Simulation summary

| Crystal | Case | Functional | Remark | Result |
|---|---|---|---|---|
| the reaction Al(C2H5)(EtCp)* → Al(EtCp)* + C2H5* on Al/Co-terminated CoAl(110) | - | harmonic transition-state theory on r2SCAN+rVV10//rev-vdW-DF2 | the same calculation in rev-vdW-DF2 missed its lab check on barriers; the program warned about an electronic state; the slab's lower magnetic state isn't used | log10 of the rate constant of the forward reaction in s⁻¹ at 200 °C -1.7; log10 of the rate constant of the forward reaction in s⁻¹ at 300 °C 0.6; log10 of the rate constant of the forward reaction in s⁻¹ at 400 °C 2.2 |
| the reaction SiCl4* → SiCl3* + Cl* on Cu(111) | - | harmonic transition-state theory on RPBE//rev-vdW-DF2 | the reactant is unbound in this method, so this means little | log10 of the rate constant of the forward reaction in s⁻¹ at 200 °C -0.8; log10 of the rate constant of the forward reaction in s⁻¹ at 300 °C 1.6; log10 of the rate constant of the forward reaction in s⁻¹ at 400 °C 3.3 |
| surface decomposition of PF2* to PF* + F* on the Si termination of Mo3Si(110) | - | harmonic transition-state theory on r2SCAN+rVV10//rev-vdW-DF2 | the same calculation in rev-vdW-DF2 missed its lab check on barriers | log10 of the rate constant of the forward reaction in s⁻¹ at 200 °C 8.9; log10 of the rate constant of the forward reaction in s⁻¹ at 300 °C 9.5; log10 of the rate constant of the forward reaction in s⁻¹ at 400 °C 10.0; log10(k_rev/s⁻¹) at 300 °C, per site at unit coverages 3.9 |
| reaction Ir(acac)3* → Ir(CH3C(O)CC(CH3)O)(acac)2* + H* on Ir(111) precovered with 5.0 O per nm² | 1.61 nm² cell, acac: acetylacetonate | harmonic transition-state theory on RPBE//rev-vdW-DF2 | may be too fast, as any rise to the separated fragments isn't counted; the reactant is unbound in this method, so this means little | log10 of the rate constant of the forward reaction in s⁻¹ at 200 °C 3.9; log10 of the rate constant of the forward reaction in s⁻¹ at 300 °C 5.5; log10 of the rate constant of the forward reaction in s⁻¹ at 400 °C 6.6 |
| N2 dissociation (N2* → 2 N*) on Mo(110) with 12.5 preadsorbed NH per nm² | 1.12 nm² surface supercell | harmonic transition-state theory on rev-vdW-DF2 | this method missed its lab check on clean surfaces' barriers; the layer rearranges into a higher form than its reference, and a lower one may exist | log10 of the rate constant of the forward reaction in s⁻¹ at 200 °C 0.9; log10 of the rate constant of the forward reaction in s⁻¹ at 300 °C 2.9; log10 of the rate constant of the forward reaction in s⁻¹ at 400 °C 4.2; log10(k_rev/s⁻¹) at 300 °C, per site at unit coverages -12.2; log10 of the reactive sticking probability at 300 °C, assuming no blocking by the layer -8.1 |
| dissociation of adsorbed CH2CHC into adsorbed CHCHC and H on the Co/Si-terminated CoSi(100) surface | - | harmonic transition-state theory on RPBE//rev-vdW-DF2 | the saddle is mainly another motion than the bond's breaking | log10 of the rate constant of the forward reaction in s⁻¹ at 200 °C 4.5; log10 of the rate constant of the forward reaction in s⁻¹ at 300 °C 6.0; log10 of the rate constant of the forward reaction in s⁻¹ at 400 °C 7.1; log10(k_rev/s⁻¹) at 300 °C, per site at unit coverages 7.5 |
| reaction Al(Me-amd)* → Al* + Me-amd* on Ru(10-11) | Me-amd: N,N'-dimethylacetamidinate | harmonic transition-state theory on optB88-vdW//rev-vdW-DF2 | the same calculation in rev-vdW-DF2 missed its lab check on barriers | log10 of the rate constant of the forward reaction in s⁻¹ at 200 °C 6.0; log10 of the rate constant of the forward reaction in s⁻¹ at 300 °C 7.4; log10 of the rate constant of the forward reaction in s⁻¹ at 400 °C 8.4; log10(k_rev/s⁻¹) at 300 °C, per site at unit coverages 5.9 |
| the reaction CNH* → NH* + C* on Si-terminated C54-TiSi2(111) | - | harmonic transition-state theory on RPBE//rev-vdW-DF2 | the surface itself rearranges | log10 of the rate constant of the forward reaction in s⁻¹ at 200 °C 7.8; log10 of the rate constant of the forward reaction in s⁻¹ at 300 °C 8.8; log10 of the rate constant of the forward reaction in s⁻¹ at 400 °C 9.5; log10(k_rev/s⁻¹) at 300 °C, per site at unit coverages -0.6 |